Computed values

near-interface oxygen vacancy in a-HfO$_2$/a-In$_2$O$_3$ (z = 0.0 Å into amorphous HfO$_2$, with z = 0 at interface 1) was studied in TASK (remark: one site in one model; shallow levels aren't counted; a lower structure may be missing), where its thermodynamically stable charge state for all Fermi levels in the gap of amorphous In$_2$O$_3$ equals 2 e.